First-principles data

monoclinic NiPtBi$_{2}$O$_{8}$ [P2/m] was studied in LDA, where its D(E) averaged from about 0.4 eV below to about 0.4 eV above E$_{F}$ equals 0.416 states/eV per atom, its spin polarisation near the Fermi level equals -20.72 % and its largest atomic spin magnetic moment equals 1.031 μB.
orthorhombic Ir$_{5}$Al$_{6}$ [Immm] was studied in r2SCAN, where its D(E) averaged from about 0.4 eV below to about 0.4 eV above E$_{F}$ equals 0.241 states/eV per atom.
Cl substituting for Fe (4-fold site) in magnetite (Fe3O4) [Fd-3m] (1 in 12) was studied in AM05 (remark: doubtful: it includes the strain energy of another functional's geometry), where its substitution energy E$_{sub}$ equals 2.95 eV.
Within PBEsol, trigonal LaAuAsH [P3m1] is found to have a lowest ω$_{opt}$(Γ) (< 0 if imaginary) of 90.26 cm⁻¹.
orthorhombic PbSn$_{2}$S$_{2}$Se(110) surface [Cmc2$_{1}$] (17.0 Å film) was studied in r2SCAN (remark: doubtful: the cells may differ in a second way, such as a distortion that only some of them made, so their differences needn't come from the stated change), where its electron affinity equals 3.40 eV.
Within GAM, Zr2Pd3PtSi4 [C222] (remark: doubtful: it includes the strain energy of another functional's geometry) is found to have an energy relative to the composition-weighted average of ZrPt$_{2}$Si$_{2}$ and ZrPd$_{2}$Si$_{2}$ in their I4/mmm forms of -8.089 meV atom⁻¹.
Within PBEsol, a thin (110)-oriented layer of IrCoCuAl (about 8 Å thick, with Ga for the outermost Al) is found to have a D(E) averaged from about 0.2 eV below to about 0.2 eV above E$_{F}$ of 1.107 states/eV per atom, a spin polarisation near the Fermi level of -58.86 % and a largest atomic spin magnetic moment of 1.503 μB.
Within r2SCAN+D3(BJ)+SOC, trigonal Mg$_{2}$YAs$_{2}$(10-11) surface [P-3m1] (13.1 Å film) is found to have a D(E) averaged from about 0.2 eV below to about 0.2 eV above E$_{F}$ of 0.330 states/eV per atom.
Within PBEsol, monoclinic BaHBrCl [Pm] is found to have a static k value of 8.8.
rhombohedral Ga$_{4}$BP$_{4}$Sb [R3m] was studied in GAM, where its theoretical band gap equals 0.00 eV.
Within r2SCAN, tetragonal Au$_{2}$Cu$_{2}$SnSb(100) surface [I4mm] (4.2 Å film) is found to have a work function φ of 4.13 eV.
Within vdW-DF-cx, monoclinic Mn$_{2}$Fe(001) surface [C2/c] (5.9 Å film) (remark: doubtful: it includes the strain energy of another functional's geometry) is found to have an E$_{surf}$ of 3.70 J/m2.
Within PBEsol, a substitutional Al impurity at the Si site (Al$_{\mathrm{Si}}$) in tetragonal Pu$_{3}$Si$_{2}$ [P4/mbm] (1 in 12) is found to have an a-axis lattice constant of 7.361 Å, a unit cell dimension c of 3.994 Å, a ⟨d$_{NN}$⟩ at the dopant site of 2.448 Å and a per-atom volume change ΔV/V$_{0}$ of 0.387 %.
A substitutional As impurity at the S site (As$_{\mathrm{S}}$) in tetragonal Be$_{2}$STe [I-42d] (1 in 8) was studied in DD-RSH-CAM (remark: doubtful), where its total magnetic moment per cell equals 1 μB.
tetragonal ZrTi$_{4}$Co [P4/mmm] was studied in PBEsol, where its magnetization M equals 0.04 μB/atom.
A substitutional Se impurity at the O site (Se$_{\mathrm{O}}$) (next to 1 Ir) in tetragonal Ba$_{2}$IrO$_{4}$ [I4/mmm] (1 in 20) was studied in HSE06, where its D(E) averaged from about 0.4 eV below to about 0.4 eV above E$_{F}$ equals 0.265 states/eV per atom.